Simulation summary

Crystal; Symmetry; Case; Functional; Computed electronic band gap [eV]; expt.
Ge3SSeTe; Cm; (010) surface plane, 6.0 Å thick layer; PW91; 0.67; -
TaSnSe2S2; Pm; two-dimensional crystal, 1-layer; PBE+D3(BJ); 0.00; -
Ta2O5 (tantalum oxide); Cmmm; (010) surface plane, 19.7 Å thick layer; PBE0@PBE; 3.44; bulk Ta2O5 (phase not stated): band gap = 3.9 eV
intermetallic NbV; Cmmm; (010) surface plane, 13.9 Å thick layer; DFT (PBE); 0.00; -
SnGe2C3; Imm2; (010) surface plane, H-terminated 5.0 Å slab; r2SCAN meta-GGA; 2.90; -
Mo3Se5S; -; two-dimensional crystal; HSE06@PBE; 1.98; -
ScGeSbTe4; F222; -; DFT (PBEsol); 0.00; -
Al5Sb2P2As; C2; -; r2SCAN meta-GGA; 1.58; -
TiMnIr2Br12 (titanium manganese iridium bromide); C2; -; vdW-DF-cx; 0.47; -
Sn3Ge5S4Se4; Pm; -; GLLB-SC; 1.44; -
HfZrO4; Pc; (010) surface, 15.7 Å film; DFT (PBEsol); 3.77; -
ZrTiN2; P-6m2; (11-20) surface, 7.7 Å film; DFT (PBEsol); 0.00; -
AlAs (aluminum arsenide); -; (110) surface plane, 6.1 Å thick layer; DFT (PBEsol); 0.23; bulk AlAs (F-43m): band gap = 2.17 eV (indirect, approximate)
TiGeSi; F222; (110) surface plane, 4.3 Å thick layer; DFT (PBE); 0.00; -
AgReO4; I41/a; (001) surface, 5.8 Å film; PBE0@PBE; 4.50; -
InGa3Se4 (indium gallium selenide); -; two-dimensional crystal; PBE+D3(BJ); 1.91; -
GaInO3; R3c; -; HSE06 hybrid DFT; 3.06; GaInO3 (β-Ga2O3 type, C2/m): band gap = 3.3 eV (approximate)
α-Ga2O3; R-3c; (0001) surface plane, 13.4 Å thick layer; DFT (PBE); 2.78; bulk Ga2O3 (α, corundum, R-3c): band gap = 5.1 eV
Cd2SeTe; R3m; -; HSE06@PBE; 0.94; -
GeSb2Se2Te2; R3m; -; HSEsol; 0.52; -
Li3Ga2AlSO5; P1; -; PBE0@PBE; 5.25; -
In3GaO6 (indium gallium oxide); R3; -; HSE06@PBE; 2.59; -
rock salt MgTe; -; (001) surface plane, 14.9 Å thick layer; HSEsol; 1.09; bulk MgTe (zincblende, F-43m): band gap = 3.4 eV (direct, low temperature)
Zn2SnGeS6; R3; -; PBE0@PBE; 1.31; -